DFT results

formula, space group, case, theory, remark, result
ordered Sn₀.₅Ge₀.₅O₂(100), Cmmm, 9.7 Å film, GGA-PBE, -, ionisation energy 7.63 eV
E-phase TiNiSi(001), -, 7.0 Å film, r²SCAN, -, E_vac − EF 3.93 eV
Ti₈C₅, R3̄m, "neutral vacant Ti site (3-fold site), 26-atom cell, Ti-rich", r²SCAN, -, defect formation energy 4.59 eV
AlGa2N3, Imm2, "(100) surface, 4.7 Å film", GGA-PBEsol, -, ionisation energy 5.48 eV
RuCoAl₂(110), P4/mmm, 8.2 Å film, GGA-PBEsol, -, average distance from each atom to its closest neighbor 2.465 angstrom; extent of the slab's atomic coordinates along the surface normal 6.252 angstrom; separation of the closest pair of atoms 2.397 angstrom
ordered GeS₀.₅Te₀.₅(010), Cm, 6.0 Å film, HSE06@PBE, -, electron affinity 4.04 eV
Hf₃WSi₈, Amm2, "substitutional Ta on the Hf site (site 2 of 2), 1 in 12", PET-OMat-S (machine-learned potential), "doubtful: the cells may differ in a second way, such as a distortion that only some of them made, so their differences needn't come from the stated change", substitution energy 0.67 eV
TiWNi₄, C2/m, -, GGA-PBE, -, unit-cell parameter a 8.562 angstrom; b-axis lattice constant 2.749 angstrom; lattice constant c 6.921 angstrom; crystal density 10.40 g cm⁻³; average distance from each atom to its closest neighbor 2.557 angstrom; lattice parameter β (conventional cell) 113.8 °
ordered Sn₀.₂₅Ge₀.₇₅, Fmm2, "neutral antisite Sn on the Ge sublattice (next to 2 Ge and 2 Sn), 32-atom cell, Sn-rich", PW91, doubtful: it includes the strain energy of another functional's geometry, defect formation energy 0.56 eV
rock-salt YAs(001), -, 17.2 Å film, WC, doubtful: it includes the strain energy of another functional's geometry, surface energy per unit area 0.80 J/m^2
CdZnSe2, P3m1, "(11-20) surface, 4.1 Å film", GGA-PBEsol, -, electron affinity 3.59 eV
ordered Cd₀.₂Zn₀.₈O, Cm, "neutral vacant Zn site (site 3 of 4), 30-atom cell, from the pure elements", r²SCAN, doubtful: it includes the strain energy of another functional's geometry, defect formation energy 6.15 eV
Mg₃SbAs, Cmme, -, PBEsol+D3(BJ), -, volume 24.8 A^3/atom
Si2CGe, R3m, "P substituting for C, 1 in 7", GGA-PBE, doubtful, lattice constant c 17.81 angstrom; relative change in volume per atom 7.085 %
Zr2GeSiO8, I-4, -, GGA-PBE, -, E_f -2.77 eV atom⁻¹
GeSi₂N₄, Imma, "substitutional C on the N site (next to 1 Ge and 3 Si), 1 in 16", GGA-PBEsol, doubtful, total magnetization of the cell 0.455 Bohr magnetons; maximum local spin moment 0.111 Bohr magnetons